When BP3N6 (P2_1/c) is calculated with DFT-r2SCAN, the B/G ratio is 1.29, the longitudinal sound velocity is 10.8 km s⁻¹, the shear wave velocity is 6.69 km s⁻¹, the v_m is 7.38 km s⁻¹, the characteristic Debye temperature Θ is 1034 K and the κ_ph,min is 3.0 W/mK.
When KNa4CuO2Se (P4/mmm) is calculated with DFT-HSE06, the calculated energy gap is 2.81 eV.
We ran r2SCAN+rVV10 on Y5CTe4 (I4) (remark: metallic, and in good metals electrons carry most of the heat) and found that its B/G ratio is 1.95, its longitudinal sound velocity is 4.21 km s⁻¹, its shear wave velocity is 2.32 km s⁻¹, its v_m is 2.59 km s⁻¹, its characteristic Debye temperature Θ is 258 K and its κ_ph,min is 0.55 W/mK.
We ran DFT-r2SCAN on Y3Cu2Zn (P-3m1) and found that its unscreened plasma frequency is 3.97 eV, its rms electron group velocity at E_F is 4.71 ×10⁵ m/s, its ρ_0 × λ is 15.5 ×10⁻¹⁶ Ω m², its minimum plasma energy ħω_p is 3.85 eV, its maximum Drude plasma frequency is 4.03 eV and its ρλ along the most favorable axis is 15.1 ×10⁻¹⁶ Ω m².